| Crystal | Symmetry | Case | Theory | Remark | Result |
|---|---|---|---|---|---|
| Cs8NiPt3As8 | C2/m | - | HSE06 | - | theoretical band gap with spin-orbit coupling 1.50 eV; density 5.58 g/cm³; energy above competing phases -2 meV/atom |
| Co4GeB | Pnma | (001) surface | r2SCAN | on (001), next to Co | barrier to splitting adsorbed H2O in r2SCAN 0.80 eV; barrier to splitting gaseous H2O in r2SCAN 0.19 eV; energy of H2O's fragments side by side in r2SCAN -1.43 eV; transition-state energy for splitting H2O in r2SCAN 0.19 eV |
| SbB$_3$O$_6$ | R3 | - | r2SCAN+rVV10 | - | electron self-trapping energy 1.67 eV; depth of the self-trapped electron's level 3.93 eV; self-trapping energy of an electron on a metal or metalloid 1.67 eV |
| MgCdSi$_2$As$_4$ | I$\bar{4}$ | interstitial H atom | r2SCAN, against HSE06's band edges | - | defect's donor level, below the conduction-band bottom 0.85 eV; defect's deepest level, from the nearer band edge 0.85 eV; defect's acceptor level, above the valence-band top 1.03 eV; formation energy of interstitial H⁺ at the valence-band top 0.77 eV |
| Mn$_4$Fe(OH)$_{10}$F$_9$·2H$_2$O | P1 | - | r2SCAN+rVV10 | - | shear modulus 20 GPa; Young's modulus 51 GPa |
| La2ZnO4 | I4/mmm | - | HSE06 | - | theoretical band gap 2.12 eV |
| LaRh$_2$Si | Cmcm | - | r2SCAN | - | magnetic moment 0.00 μB/atom |
| Nb$_2$Mo$_3$O$_{14}$ | Pmn2$_1$ | - | r2SCAN | - | bulk modulus 127 GPa |